DFT results

[HSE06 hybrid DFT] monoclinic ZrO2 (P21/c), Au on Zr's site, charge +2, spin 1/2, about C1 symmetry, nucleus: O with 1 Au at 2.07 Å and 3 Zr at 2.25 to 2.61 Å, 2.56 Å from the atom with the most spin: principal component of A(¹⁷O) with the smallest absolute value = -1.25 MHz, ¹⁷O A-tensor eigenvalue of intermediate magnitude = -2.39 MHz, ¹⁷O A-tensor eigenvalue of largest magnitude = -30.9 MHz, core spin-polarisation contribution to A_iso(¹⁷O) = 8.42 MHz
[HSE06 hybrid DFT] theta-alumina, V_Al-N_O complex, charge 0, spin 1, on the Al site with 4 O at a mean 1.77 Å and the O site with 3 Al at a mean 1.83 Å, about Cs symmetry, nucleus: O with 4 Al at 1.79 to 2.02 Å, 3.2 Å from the atom with the most spin: principal component of A(¹⁷O) with the smallest absolute value = -4.80 MHz, ¹⁷O A-tensor eigenvalue of intermediate magnitude = -4.99 MHz, ¹⁷O A-tensor eigenvalue of largest magnitude = -8.19 MHz, core spin-polarisation contribution to A_iso(¹⁷O) = 0.70 MHz
[HSE06 hybrid DFT] ferroelectric orthorhombic hafnium oxide, Si_Hf-Mg_Hf complex, charge -3, spin 1/2, about C1 symmetry, nucleus: O with 1 Si at 1.68 Å and 2 Hf at 2.17 to 2.21 Å, 1.68 Å from the atom with the most spin (remark: the electron may be partly the host's own): principal component of A(¹⁷O) with the smallest absolute value = -58.2 MHz, ¹⁷O A-tensor eigenvalue of intermediate magnitude = -59.2 MHz, ¹⁷O A-tensor eigenvalue of largest magnitude = -91.4 MHz, core spin-polarisation contribution to A_iso(¹⁷O) = 7.64 MHz